Calculations on (2,4-dimethylpentadienyl)(ethylcyclopentadienyl)ruthenium adsorbed on a full inhibitor layer of 3-hexyne (bound by hexyne → C6H9* + ½ H2; 3.2 per nm²), less one molecule per cell, on clean Ru(0001) (supercell area 1.57 nm², p$_{gas}$ = 10 Pa) with transition-state theory on optB88-vdW//r²SCAN+rVV10 (remark: not checked against measurements; with estimated vibrations) yield a log10 of the equilibrium fractional coverage by the intact molecule, ignoring reactions (250 °C) of -8.2. With transition-state theory on HSE06-D3(BJ)//r²SCAN+rVV10, we obtain for MoO2Cl2 adsorbed on a full inhibitor layer of trichloro(propyl)silane (bound by Si(nPr)Cl3 + H* → SiC3H7Cl2* + HCl; 2.6 per nm²), less one molecule per cell, on amorphous Si3N4 with 4.3 NH2 and 4.3 NH per nm² (1.16 nm² cell, gas at 10 Pa) (remark: not checked against measurements; one patch of a glass that a learned potential made; the slab has a lower form; with estimated vibrations) a log10 of the equilibrium fractional coverage by the intact molecule, ignoring reactions (400 °C) of -8.0.